{"compound": "ordered Sn0.5Ge0.5Se0.25S0.25Te0.5", "space_group": "Pc", "system": "SL with (m, n) = (2, 2)", "method": "HSE06", "Se–neighbour distance averaged over the 6 closest atoms [Å]": 2.956, "S–neighbour distance averaged over the 6 closest atoms [Å]": 2.930}
{"compound": "CdPb2S2Se2Sn", "space_group": "P2/m", "system": "SL with (m, n) = (2, 2)", "method": "r2SCAN", "Se–neighbour distance averaged over the 6 closest atoms [Å]": 2.995, "S–neighbour distance averaged over the 6 closest atoms [Å]": 2.918}
{"compound": "ordered CaSn2Se1.5S1.5", "space_group": "P2/c", "system": "SL with (m, n) = (2, 2)", "method": "HSE06", "Se–neighbour distance averaged over the 6 closest atoms [Å]": 2.990, "S–neighbour distance averaged over the 6 closest atoms [Å]": 2.927}